First-principles data

zinc blende GaN with Ca on 16.7% of the cation sites and Zr on 16.7% of the cation sites, stress-free, one quasi-random Ga32Ca8Zr8N48 cell / r2SCAN+rVV10 / effective coordination of N atoms: 3.6 / mean interatomic distance from N to its bonded neighbors: 2.000 Å
calcium and silicon co-doped GaN, hexagonal BN-like polymorph with planarity enforced, 12.5% and 12.5% of cation sites respectively, σ = 0, single SQS configuration, Ga36Ca6Si6N48 / r2SCAN+rVV10 / effective coordination of N atoms: 3.5 / mean interatomic distance from N to its bonded neighbors: 1.945 Å
Al0.83Sc0.17N, layered hexagonal, buckling suppressed by constraint, La dopant on 4.17% of cation sites, σ = 0, single SQS configuration, Al38Sc8La2N48 / r2SCAN+rVV10 / effective coordination of N atoms: 4.3 / mean interatomic distance from N to its bonded neighbors: 1.987 Å
Zn-Zr codoped zincblende AlN with 25% and 25% of the cations replaced, respectively, σ = 0, single SQS configuration, Al24Zn12Zr12N48 / r2SCAN+rVV10 / effective coordination of N atoms: 3.8 / mean interatomic distance from N to its bonded neighbors: 1.966 Å